Computed values

WTi$_{2}$VC$_{4}$ (space group #166) | TM | D(E) averaged from about 0.4 eV below to about 0.4 eV above E$_{F}$: 0.367 states/eV per atom
MnFe$_{6}$Co (space group #139) | PBEsol+DMFT | largest persistent d-electron local moment in the paramagnet: 2.141 Bohr magnetons | max. instantaneous d moment: 2.805 Bohr magnetons
CeRh$_{2}$Si$_{2}$ (space group #139), Ir replacing Rh, sublattice concentration 1/10 | v2-sregTM | D(E) averaged from about 0.4 eV below to about 0.4 eV above E$_{F}$: 1.031 states/eV per atom | spin polarization around the Fermi energy: 41.03 % | total spin magnetic moment of the cell: 3.246 Bohr magnetons | maximum local spin moment: 0.601 Bohr magnetons
IrPt$_{3}$Sb$_{8}$ (space group #148) | MACE-MPA-0 (machine-learned potential) | E$_{f}$: -0.43 eV per atom
LaO$_{2}$ (space group #71), Zr replacing La, sublattice concentration 1/10 | r2SCAN-L (remark: doubtful: it includes the strain energy of another functional's geometry) | substitutional energy: 0.87 eV
MgC$_{5}$P$_{2}$H$_{16}$O$_{9}$Cl$_{2}$ (space group #2), neutral vacancy on the C sublattice (site 3 of 5), 70-atom cell, chemical potentials of the pure elements | r2SCAN+D3(BJ) | energy of formation: 0.86 eV
Sc$_{6}$As$_{2}$PSb$_{2}$Bi (space group #12) | r²SCAN | D(E) averaged from about 0.4 eV below to about 0.4 eV above E$_{F}$: 0.195 states/eV per atom | energy relative to the composition-weighted average of Sc$_{6}$As$_{3}$Sb$_{2}$Bi and Sc$_{6}$P$_{3}$Sb$_{2}$Bi in their C2/m forms: 0.938 meV/atom
BaCu$_{2}$O$_{2}$ (space group #141), As replacing O, sublattice concentration 1/12 | DD-r2SCANH | calculated HOMO-LUMO gap: 1.452 eV | total spin magnetic moment of the cell: 1 Bohr magnetons | maximum local spin moment: 0.223 Bohr magnetons
Ti3FeS6 (space group P-31c), neutral Ti vacancy (site 2 of 2), 40-atom cell | r²SCAN | average outward displacement of the defect's nearest neighbors: 0.030 Å | maximum host-atom displacement: 0.276 Å
Sc$_{3}$GaO (space group #194), Sn replacing Ga, sublattice concentration 1/6 | GGA-PBEsol | substitutional energy: -0.41 eV
Zr$_{3}$Au$_{2}$Al (space group #227), Cu replacing Au, sublattice concentration 1/8 | HSE (remark: doubtful: it includes the strain energy of another functional's geometry) | substitutional energy: 0.72 eV
InGa$_{2}$P$_{2}$Sb (space group #44), Ge replacing P (next to 4 Ga), sublattice concentration 1/10 | r²SCAN | lattice parameter a: 4.023 Å | b: 4.146 Å | lattice constant c: 17.88 Å | average bond length at the dopant site (4 nearest neighbors): 2.446 Å | volume change per atom: 0.611 %
YAgSSe(100) slab (space group #4), 12.5 Å slab | GGA-PBEsol | electron affinity (EA): 3.75 eV
H$_{4}$Hg$_{2}$N$_{2}$BrCl (space group #25) | rev-vdW-DF2 (remark: doubtful) | harmonic mean of the directional hole effective masses: 0.830 m₀
La$_{3}$ScO$_{6}$(010) slab (space group #38), 18.7 Å slab | HSE12s+SOC | calculated VBM–CBM gap: 4.13 eV
Zr₄TeSSe₆ (space group Pm, #6) | r2SCAN0 (remark: doubtful: it includes the strain energy of another functional's geometry) | energy relative to the composition-weighted average of Zr$_{2}$SSe$_{3}$ and Zr$_{2}$TeSe$_{3}$ in their Pmn21 forms: 2.893 meV/atom
InSn$_{5}$(010) slab (space group #65), 21.6 Å slab | r²SCAN | ⟨d$_{NN}$⟩: 3.192 Å | height difference between the highest and lowest nuclei in the film: 19.10 Å | smallest interatomic separation: 3.089 Å
PdIn2 (space group Fddd) | HSE (remark: doubtful: it includes the strain energy of another functional's geometry) | E$_{f}$: -0.54 eV per atom
TiAuAl$_{2}$ (space group #123) | vdW-DF-cx | D(E) averaged from about 0.4 eV below to about 0.4 eV above E$_{F}$: 0.491 states/eV per atom
K2CdSnS4 (space group I-4), (100) surface, 10.9 Å film | GGA-PBEsol | surface energy: 0.25 J m-2
CoPt$_{6}$Ni$_{5}$ (space group #65) | PET-OMat-S (machine-learned potential) (remark: without LO-TO splitting) | highest Γ-point phonon frequency: 235 cm^-1
Nb$_{6}$FeSn$_{2}$ (space group #157), Sb replacing Sn, sublattice concentration 1/6 | SOGGA11 | D(E) averaged from about 0.4 eV below to about 0.4 eV above E$_{F}$: 0.782 states/eV per atom
WMoSn (space group #139), Nb replacing Mo, sublattice concentration 1/10 | OFR2 | D(E) averaged from about 0.4 eV below to about 0.4 eV above E$_{F}$: 0.409 states/eV per atom
Cu7Zn2Ga2 (space group Imm2), (010) surface, 10.8 Å film | HSE | calculated VBM–CBM gap: 0.00 eV